* La2Mg3Al (R-3m): r2SCAN E_f -0.2 eV/atom
* TaNb2Rh (P4_2/mmc): r2SCAN interband part of Im ε(ω) at a photon energy of 0.5 eV 93, interband part of Im ε(ω) at a photon energy of 0.75 eV 77, interband part of Im ε(ω) at a photon energy of 1 eV 57, interband part of Im ε(ω) at a photon energy of 1.25 eV 53, interband part of Im ε(ω) at a photon energy of 1.5 eV 52, interband part of Im ε(ω) at a photon energy of 2 eV 37